First-principles data

When FrLiHgSe<sub>2</sub>(100) (I-4m2) (6.6 Å film) is calculated with r2SCAN, the calculated E<sub>g</sub> (direct) is 1.167 eV.

We ran PBEsol on the point defect Bi<sub>Sn</sub> in chalcopyrite zinc tin diarsenide (I-42d) (1 in 8) and found that its energy of substitution is 1.04 eV.

When the point defect Zn<sub>Ru</sub> in Ca<sub>2</sub>Ru<sub>2</sub>O<sub>7</sub> (I4<sub>1</sub>/amd) (1 in 8) is calculated with HSE06 (remark: doubtful: the cell isn't fully relaxed), the energy of substitution is 0.00 eV.

We ran HSE06 on the point defect Zn<sub>Cu</sub> (5-fold site) in LaCu<sub>2</sub>SnSb (Cmme) (1 in 12) and found that its energy of substitution is 0.68 eV.